First-principles data

Formula, Space group, Case, Functional, Remark, Result
Y₃Pd(100) surface, Pnma, 10.4 Å film, GGA-PBEsol, -, surface energy per unit area 1.2 J m-2
Bi₂Sb₂S₃Te₃, Pm, -, LDA, doubtful: it includes the strain energy of another functional's geometry, formation energy per atom -0.3 eV/atom
SrCaSb, I4/mmm, "Si on the Sb site (Si(Sb)), 1 in 10", vdW-DF-cx, -, calculated energy gap between occupied and unoccupied states 0.000 eV
Sc₁₀Ga₃Bi₃, P6̄2m, "neutral Bi self-interstitial (Biᵢ), 32-atom cell, from the pure elements", r²SCAN, -, formation enthalpy -0.3 eV
LaTa₂Ir₂, I4/mmm, "neutral La-on-Ta antisite defect (La(Ta)), 25-atom cell, from the pure elements", r2SCAN+SOC, doubtful: it includes the strain energy of another functional's geometry, formation enthalpy 1.2 eV
Ga₂Ge₂O₇(010) surface, C2/m, 12.8 Å film, HSE, -, calculated E_g^dir 4.597 eV
B2PSb, R3m, "Ge substituting for P (site 2 of 2), 1 in 18", vdW-DF-cx, doubtful: it includes the strain energy of another functional's geometry, energy of substitution 0.6 eV
Rh7Al3, C2/m, "(100) surface, 12.8 Å film", GGA-PBEsol, -, density of states within about 0.2 eV of the Fermi energy 1.016 states/eV per atom
cubic Laves phase TaCr₂, -, "Mo on the Ta site (Mo(Ta)), 1 in 8", r²SCAN, -, energy of substitution 0.8 eV
Mg₂SnSiN₄, I4̄, under -1.5% of biaxial strain in the (001) plane, HSE, -, calculated widest band gap in the vicinity of the Fermi level 3.515 eV; calculated energy gap between occupied and unoccupied states 3.515 eV
cubic perovskite BaNbO3, Pm-3m, "Cl substituting for O, 1 in 24", GGA-PBEsol, doubtful, density of states within about 0.4 eV of the Fermi energy 0.286 states/eV per atom
K₂Al₂Se₃S, P1, -, PET-OMat-S (machine-learned potential), -, B_0 14 GPa
Ca8As5Se, I-4, -, r²SCAN, -, density of states within about 0.4 eV of the Fermi energy 0.490 states/eV per atom
ZrVRh₆, P4/mmm, "neutral Zr-on-vanadium antisite defect (Zr(V)), 32-atom cell", r²SCAN, -, "avg. 1NN radial relaxation around the defect (+ outward, − inward) 0.070 Å; greatest distance moved by any host atom 0.071 Å"
ScInGaN₃, P3m1, "neutral Ga vacancy defect (Vac(Ga)) (site 2 of 2), 36-atom cell", r2SCAN+D3(BJ), -, net μ_spin per cell 3 μ_B; largest atomic spin magnetic moment 0.720 μ_B
La2ZnGe, Fm-3m, -, vdW-DF2, -, density of states within about 0.4 eV of the Fermi energy 0.822 states/eV per atom
LaCu₂InO₄, P3̄m1, "neutral Cu-on-La antisite defect (Cu(La)), 32-atom cell", HSE, -, "avg. 1NN radial relaxation around the defect (+ outward, − inward) -0.239 Å; greatest distance moved by any host atom 0.242 Å"
Pd₂Sn₄Sb, R3̄m, "neutral Sb-on-Pd antisite defect (Sb(Pd)), 28-atom cell, from the pure elements", r²SCAN, -, formation enthalpy 2.0 eV
V₈Au(101) surface, I4/mmm, 8.7 Å film, r²SCAN, -, surface energy per unit area 2.7 J m-2
BiSbAs₂, R3m, "Sn on the Sb site (Sn(Sb)), 1 in 7", LDA, doubtful: it includes the strain energy of another functional's geometry, energy of substitution -0.3 eV
HfRhCuZn, F4̄3m, -, BEEF-vdW, -, density of states within about 0.4 eV of the Fermi energy 0.638 states/eV per atom
Sc₆Si₂Te₃Se, P1̄, -, r²SCAN, -, unit-cell edge length a 3.984 Å; lattice constant b 8.125 Å; c-axis length 9.042 Å
Au4InP10, R3m, "neutral Au vacancy (3-fold site), 30-atom cell", r²SCAN, -, density of states within about 0.4 eV of the Fermi energy 0.294 states/eV per atom
Ba3Pd4Zn4, I-43m, "(001) surface, 7.9 Å film", r2SCAN-L, -, calculated band gap 0.0 eV
SrRu₂GeAs, I4mm, "neutral Sr vacancy defect (Vac(Sr)), 25-atom cell, from the pure elements", rev-vdW-DF2, doubtful: it includes the strain energy of another functional's geometry, formation enthalpy 3.8 eV
KAu₃Sn₃, Pmmn, -, HSE12s, -, density of states within about 0.4 eV of the Fermi energy 0.298 states/eV per atom
InAl3Ga2Te3Se3, Cm, -, optB88-vdW, doubtful: it includes the strain energy of another functional's geometry, formation energy referenced to the Cm phases of InGa₅Te₃Se₃ and InAl₅Te₃Se₃ -6.433 meV atom⁻¹
Cs₂BaI₄(010) surface, C2/m, 10.1 Å film, HSE12, -, electron affinity χ 1.8 eV
Zr₈Cu(001) surface, I4/mmm, 4.2 Å film, r²SCAN, -, WF 3.7 eV
CoV, Pm3̄m, "Al on the Co site (Al(Co)), 1 in 16", PET-OMat-S (machine-learned potential), -, energy of substitution 0.2 eV
B2 PdAl, Pm-3m, "Pt substituting for Pd, 1 in 16", LDA, doubtful: it includes the strain energy of another functional's geometry, energy of substitution -0.2 eV
WPtNi, I4mm, -, r²SCAN, -, formation energy per atom -0.1 eV/atom